Simulation summary

Q: What does DFT (r2SCAN) give for an O atom (bonded to 3 In; 2.70 Å from the defect) at interstitial H (charge +1; as a hydroxyl; nearest metals In at 2.6 Å, In at 2.6 Å, In at 2.9 Å, In at 3.0 Å and In at 3.2 Å) in amorphous In2O3 (remark: not checked against measurements; a learned potential made the glass; without the cell's charged background, about 0.2 eV higher per unit of positive charge; with the core hole its sign may differ)?
A: The ΔE_B(O 1s, initial state) with respect to the pristine-film O average is -0.17 eV and the initial-state ΔBE(O 1s) vs. the same atom without the defect is -0.12 eV.

Q: What does DFT (r2SCAN) give for an O atom (bonded to 1 In, 1 Ga and 1 Zn; 3.00 Å from the defect) at interstitial H (charge +1; as a hydroxyl; nearest metals In at 2.5 Å, Zn at 2.5 Å, Zn at 2.7 Å, Zn at 2.7 Å and In at 2.7 Å) in a-InGaZnO₄ obtained at a quenching rate of 270 K ps⁻¹ (remark: not checked against measurements; a learned potential made the glass; without the cell's charged background, about 0.2 eV higher per unit of positive charge; with the core hole its sign may differ)?
A: The ΔE_B(O 1s, initial state) with respect to the pristine-film O average is 0.00 eV and the initial-state ΔBE(O 1s) vs. the same atom without the defect is 0.06 eV.